Formula; System; Theory; Remark; Result
O2 molecule adsorbed on an amorphous Si2N2O surface bearing 1.7 NH2, 3.4 OH and 3.4 NH per square nanometer; adsorbed without dissociation, 0.85/nm²; HSE06-D3//r2SCAN+rVV10; "not checked against measurements; one small patch, and a learned potential made the glass; the surface is metastable, as it has a lower form; at best metastable, as a reacted form is lower in r2SCAN+rVV10"; electronic adsorption energy ΔE_ads, exothermic negative -0.12 eV
H2S adsorbed on an α-cristobalite SiO2(101) slab carrying 4.9 F per nm²; adsorbed without dissociation, 0.61/nm²; HSE06-D3//r2SCAN+rVV10; not checked against measurements; electronic adsorption energy ΔE_ads, exothermic negative -0.27 eV
1-methoxy-2-methyl-2-propanol adsorbed on hydroxylated α-Al2O3(0001), with 15.3 bridging OH per nm²; coverage 0.73 per nm², intact; r2SCAN+rVV10; not checked against measurements; electronic adsorption energy ΔE_ads, exothermic negative -1.04 eV
butanal adsorbed on Co(0001), with a full layer of H in fcc hollows; coverage 1.19 per nm², intact; vdW-DF2; "not checked against measurements; at best metastable, as a reacted form is lower in r2SCAN+rVV10"; electronic adsorption energy ΔE_ads, exothermic negative -0.41 eV
SiH4 on Si-terminated C54 TiSi2(111) with 8.8 preadsorbed Si atoms per nm²; cell cross-section 1.36 nm^2; r2SCAN+rVV10//rev-vdW-DF2; the same calculation in rev-vdW-DF2 missed its lab check on clean surfaces; adsorbate binding energy (negative = attractive) -0.21 eV
(2,4-dimethylpentadienyl)(ethylcyclopentadienyl)ruthenium adsorbed on β-Si3N4(0001) with 6.0 F and 6.0 NH per nm²; adsorbed without dissociation, 0.67/nm²; r2SCAN+rVV10; not checked against measurements; electronic adsorption energy ΔE_ads, exothermic negative -0.67 eV
Cu(hfac)2 adsorbed on Al-terminated θ-CuAl2(001) precovered with 21.9 Cu per nm²; 1.83 nm² cell, hfac: hexafluoroacetylacetonate; r2SCAN+rVV10//rev-vdW-DF2; "the same calculation in rev-vdW-DF2 missed its lab check on clean surfaces; the surface itself rearranges; the layer rearranges into a lower form than its reference; it may split as it lands; the layer is metastable"; "adsorbate binding energy (negative = attractive) -4.06 eV; ΔE_ads relative to the clean surface (positive = weaker adsorption) 2.44 eV"
H2 adsorbed on the Ru (10-15) facet; -; r2SCAN+rVV10//rev-vdW-DF2; the same calculation in rev-vdW-DF2 missed its lab check; adsorbate binding energy (negative = attractive) -0.76 eV
SiI4 adsorbed on Si(100)-(2×1), with one H on each dimer atom; coverage 0.85 per nm², intact; RPBE-D3//r2SCAN+rVV10; not checked against measurements; electronic adsorption energy ΔE_ads, exothermic negative -0.50 eV
atomic chlorine adsorbed on rhodium (111); -; r2SCAN+rVV10//rev-vdW-DF2; "the same calculation in rev-vdW-DF2 missed its lab check; the slab's lower magnetic state isn't used"; "adsorbate binding energy (negative = attractive) -3.81 eV; formation energy ΔEf with respect to gaseous HCl and H2 -1.54 eV"
CoCp(CO)2 adsorbed on hydroxylated bixbyite Y2O3(111), with 3.1 bridging OH per nm²; adsorbed without dissociation, 0.52/nm²; RPBE-D3//r2SCAN+rVV10; "not checked against measurements; a bond of the surface opens"; electronic adsorption energy ΔE_ads, exothermic negative -1.09 eV
W(CO)6 on a suspended single layer of MoS2; adsorbed without dissociation, 0.72/nm²; RPBE-D3//r2SCAN+rVV10; not checked against measurements; electronic adsorption energy ΔE_ads, exothermic negative -0.43 eV